Computed values

formula	symmetry	theory	formation energy [eV/atom]
Mn3TeO6	R-3	r²SCAN+U	-1.80